Calculated properties

With PBE0-D3(BJ), we obtain for gaseous PH3 a P-H distance (centre to ligand) of 1.419 Å, an intrinsic atomic orbital charge on the central P of -0.03 e and a Bader charge on the central P of 1.50 e.